Simulation summary

1. hexagonal MgMn$_{6}$Sn$_{6}$ (space group P6/mmm, #191), +1% (0001) biaxial strain: DFT (PBEsol) strain normal to the (0001) plane -0.493 %
2. Sn2Pt2S7Se (space group P3m1), -0.75% biaxial strain in the (0001) plane: PBE+D3(BJ) lattice constant a 3.607 Å, lattice constant c 21.61 Å, density 6.348 g/cm³, mean distance to the nearest neighbour 2.492 Å, shortest distance from Sn to its first shell of neighbours 2.565 Å, longest distance from Sn to its first shell of neighbours 2.666 Å
3. orthorhombic Ag$_{2}$NiPd (space group Pmmm, #47), collinear AFM, moments changing sign from one (100) plane to the next: DFT (PBEsol) (remark: doubtful) density of states within about 0.4 eV of the Fermi level 1.005 states/eV per atom
4. dhcp aluminum, (0001) in-plane biaxial strain of +3%, no out-of-plane cell relaxation: EAM (force field) (remark: without LO-TO splitting) top optical phonon 286 cm⁻¹